Formula & Case & Method & Remark & Result \\
\hline
the reaction SiH2SiH2* → 2 SiH2* on Ni-terminated δ-Ni2Si(100) (axes b < a < c) & - & harmonic transition-state theory on rev-vdW-DF2 & this method missed its lab check on barriers & log10(kf/s⁻¹) at 200 °C 7.5; log10(kf/s⁻¹) at 300 °C 8.4; log10(kf/s⁻¹) at 400 °C 9.1; log10 of the reverse rate constant in s⁻¹ at 300 °C, per site at unit coverages 8.5 \\
the reaction cod* → cyclo[CCH2CH2CHCHCH2CH2CH]* + H* on Si-terminated IrSi(011) (axes b < a < c) & cod: 1,5-cyclooctadiene & harmonic transition-state theory on r2SCAN+rVV10//rev-vdW-DF2 & the same calculation in rev-vdW-DF2 missed its lab check on barriers & log10(kf/s⁻¹) at 200 °C 3.7; log10(kf/s⁻¹) at 300 °C 5.4; log10(kf/s⁻¹) at 400 °C 6.6; log10 of the reverse rate constant in s⁻¹ at 300 °C, per site at unit coverages 7.0; log₁₀ of the surface reaction probability per collision from the gas phase at 300 °C 0.0 \\
reaction Ru(EtCp)(dmpd)* + O* → Ru(dmpd)* + cyclo[C(CH2CH3)(O)CHCHCHCH]* on Ru(10-15) & dmpd: 2,4-dimethylpentadienyl & harmonic transition-state theory on RPBE//rev-vdW-DF2 & the saddle is only one stage's, and another may be higher; a lower path, on which other bonds change too, may exist; the barrier may be far too high, as the path may not begin at the reactant's lowest pose; DFT didn't follow the whole path & log10 of the forward rate constant in s⁻¹ at 200 °C, per site at unit coverages -20.4; log10 of the forward rate constant in s⁻¹ at 300 °C, per site at unit coverages -14.6; log10 of the forward rate constant in s⁻¹ at 400 °C, per site at unit coverages -10.6; log10 of the reverse rate constant in s⁻¹ at 300 °C, per site at unit coverages -11.9 \\
Al(C₂H₅)₃Cl* + Ti(CH₃)Cl₂* ⟶ Al(C₂H₅)₂Cl* + Ti(C₂H₅)(CH₃)Cl₂* step at the Al-terminated γ-TiAl (110) slab & - & harmonic transition-state theory on optB88-vdW//rev-vdW-DF2 & the same calculation in rev-vdW-DF2 missed its lab check on barriers & log10 of the forward rate constant in s⁻¹ at 200 °C, per site at unit coverages 7.4; log10 of the forward rate constant in s⁻¹ at 300 °C, per site at unit coverages 8.1; log10 of the forward rate constant in s⁻¹ at 400 °C, per site at unit coverages 8.6; log10 of the reverse rate constant in s⁻¹ at 300 °C, per site at unit coverages 4.2 \\
the reaction Mo(NH)(PF3)3* → MoN(PF3)3* + H* on Mo/N-terminated β-Mo2N(001) & - & harmonic transition-state theory on r2SCAN+rVV10//rev-vdW-DF2 & the same calculation in rev-vdW-DF2 missed its lab check on barriers & log10(kf/s⁻¹) at 200 °C 1.9; log10(kf/s⁻¹) at 300 °C 4.0; log10(kf/s⁻¹) at 400 °C 5.5 \\
CH₃N(C)CH₂CNCH* + O* -> CH₃N(C)CH₂CNC* + OH* on Ni (111) & - & harmonic transition-state theory on r2SCAN+rVV10//rev-vdW-DF2 & the same calculation in rev-vdW-DF2 missed its lab check on barriers & log10 of the forward rate constant in s⁻¹ at 200 °C, per site at unit coverages 1.8; log10 of the forward rate constant in s⁻¹ at 300 °C, per site at unit coverages 3.9; log10 of the forward rate constant in s⁻¹ at 400 °C, per site at unit coverages 5.3; log10 of the reverse rate constant in s⁻¹ at 300 °C, per site at unit coverages 2.4 \\
decomposition of adsorbed CH₃N(CH₂)CH₃ to adsorbed N(CH₃)₂ and adsorbed CH₂ on Al-terminated θ-CuAl₂(001) & - & harmonic transition-state theory on RPBE//rev-vdW-DF2 & - & log10(kf/s⁻¹) at 200 °C 3.3; log10(kf/s⁻¹) at 300 °C 5.1; log10(kf/s⁻¹) at 400 °C 6.5; log10 of the reverse rate constant in s⁻¹ at 300 °C, per site at unit coverages -3.9 \\
bond cleavage in CHNH₂* yielding CHNH* + H* on ε-TaN(101̄1) terminated by N atoms & - & harmonic transition-state theory on RPBE//rev-vdW-DF2 & - & log10(kf/s⁻¹) at 200 °C 4.6; log10(kf/s⁻¹) at 300 °C 6.0; log10(kf/s⁻¹) at 400 °C 7.0; log10 of the reverse rate constant in s⁻¹ at 300 °C, per site at unit coverages -4.5 \\